DFT results

When one impact of a neutral 50 eV Ar atom on Si(100)-(2×1), with one Br on each dimer atom (incident along the normal, aimed at a point 0.1 Å from the highest Si atom, on a line that passes 0.77 Å from Br 2.1 Å above the top and 0.10 Å from Si at the top, slab at 0 K) is calculated with RPBE on r²SCAN geometries (remark: not checked against measurements; not converged with the k-mesh; one trajectory, not a mean), the total-energy difference, final state (relaxed slab, departed species at rest) minus initial state (undisturbed slab, free projectile) is 12.34 eV.